{"compound": "gaseous Mo(acac)", "system": "name: (acetylacetonato)molybdenum", "method": "binary-encounter-Bethe (BEB) theory on Hartree-Fock orbitals with an ωB97M-V threshold", "remark": "not checked against measurements; Hartree-Fock's electronic state may differ from DFT's; a ground state's spin is unsure", "ionization rate constant Kiz for Maxwellian electrons at Te = 2 eV [m³/s]": 2.2e-15, "ionization rate constant Kiz for Maxwellian electrons at Te = 3 eV [m³/s]": 9e-15, "ionization rate constant Kiz for Maxwellian electrons at Te = 5 eV [m³/s]": 3.6e-14, "ionization rate constant Kiz for Maxwellian electrons at Te = 10 eV [m³/s]": 1.5e-13}
{"compound": "gaseous CH3Br", "system": "name: bromomethane", "method": "binary-encounter-Bethe (BEB) theory on Hartree-Fock orbitals with an ωB97M-V threshold", "remark": "not checked against measurements", "ionization rate constant Kiz for Maxwellian electrons at Te = 2 eV [m³/s]": 2.4e-16, "ionization rate constant Kiz for Maxwellian electrons at Te = 3 eV [m³/s]": 1.9e-15, "ionization rate constant Kiz for Maxwellian electrons at Te = 5 eV [m³/s]": 1.2e-14, "ionization rate constant Kiz for Maxwellian electrons at Te = 10 eV [m³/s]": 5.6e-14}